Computed values

crystal  space group  functional  remark  enthalpy of formation [eV/atom]
NbPt  P4/nmm  RPA@r²SCAN  -  -0.58
Au$_4$GePd$_4$  I4/mmm  LDA  doubtful: it includes the strain energy of another functional's geometry  -0.10